First-principles data

Crystal  Space group  Case  Functional  Result
In4NAs3  P3m1  +2% [0001] uniaxial strain  GFN1-xTB (tight binding)  V/N 24.9 A^3/atom
Ta4AlW5  P4/mmm  -1.2% biaxial strain in the (100) plane  MACE-MPA-0 (machine-learned potential)  V/N 16.5 A^3/atom
magnesium chromium molybdenum oxide MgCrMoO6  Cm  -  r2SCAN-L  net magnetic moment μ 0.22 μ_B/atom
YPt3Ge  P4mm  -  rev-vdW-DF2  ΔHf -0.87 eV/atom